DFT results

compound	case	theory	remark	result
H_i in the interfacial region of Si4O5N2 on Si(001)	1.3 Å into the Si from interface 1, bonded to 1 N at charge +1, bonded to 1 Si at charge -1, Fermi level at the VBM of Si, against H2 molecules	r²SCAN	one site in one model; its rebonding leaves an atom further out short of a bond; not checked against measurements	ΔEf, charge state 0 1.20 eV
scandium on the hafnium site near the interface of a-HfO2 on a-SiO2	0.0 Å into the amorphous HfO2 from interface 2, at a site bonded to 7 O, Fermi level at the VBM of amorphous HfO2, against hcp Sc and hcp Hf	HSE	one site in one model; a hybrid's energy for a metal is a doubtful reference; not checked against measurements	ΔEf, charge state +1 1.63 eV; ΔEf, charge state 0 2.49 eV; ΔEf, charge state -1 3.06 eV
NH2 on Br-precovered Mo(321) (7.2 Br/nm²)	1.11 nm² surface supercell	rev-vdW-DF2	this method missed its lab check on clean surfaces	ΔE_form (ref. NH3(g) and H2(g)) -1.20 eV; adsorption energy difference from the bare surface (positive if weaker) 0.52 eV
Si vacancy near the interface of a HfO2/SiO2 stack on Si(001)	SiO2 on the upper Si(001) face, interface 1, 4.4 Å into the Si, site with 4 Si bonds, EF = E_VBM(Si), μ from Si	r²SCAN	one site in one model; the defect moves or rebonds away from this site; not converged with the cell's size; not checked against measurements	ΔEf, charge state +2 3.82 eV